Calculated properties

Q: What does PBEsol give for Hf2SnSiO8 (I-4m2, No. 119)?
A: The lattice constant a is 6.681 Å, the lattice constant c is 6.361 Å, the density is 7.390 g/cm³, the mean distance to the nearest neighbour is 1.839 Å and the mean distance from Si to its 4 nearest neighbours is 1.653 Å.

Task: estimate the LDA result for a (010)-oriented surface of ordered W0.5Mo0.5 (Imma, No. 74) (4.4 Å thick).
Answer: work function 4.5 eV